Calculated properties

At the DFT-PBEsol level, the neutral point defect V_Ti (site 2 of 3) in Ti7Co3 (space group P6_3mc, No. 186) (supercell size: 40 atoms, chemical potential limit: Ti-rich) shows a defect formation energy of 2.23 eV.

According to PBEsol+DMFT, L12 PtNi3 has a largest long-lived d-shell local moment in the paramagnetic state of 0.307 μ_B and a maximum equal-time d-shell moment of 1.054 μ_B.

At the MS0 level, the point defect Nb_Mo in Ti2WMoC3 (space group P1, No. 1) (on 1 of 4 sublattice sites) shows a density of states N(E) averaged over approximately E_F ± 0.4 eV of 0.352 states/eV per atom.

According to PET-MAD-S 1.6 (machine-learned potential), Zn2Au10Ga9Sb9 (space group P31m, No. 157) (small pair separation) has a pairwise interaction energy ΔE_int (positive = repulsive) of -0.097 eV.